Computed values

V_O + S near the interface of a-ZrO2 on a-Al2O3, 0.1 Å into the a-Al2O3 from interface 1 by DFT-HSE06 (remark: one site in one model; this method missed its lab check) => Fermi contact coupling of 33S at the atom carrying the most spin, charge state +1 51.8 MHz
a Si dangling bond (backed by two C and one N) with added SH near the interface of nitrided SiO2 on 4H-SiC(11-20), 0.7 Å into the 4H-SiC from interface 2 by DFT-HSE06 (remark: one site in one model; this method missed its lab check) => Fermi contact coupling of 33S at the atom carrying the most spin, charge state +1 12.6 MHz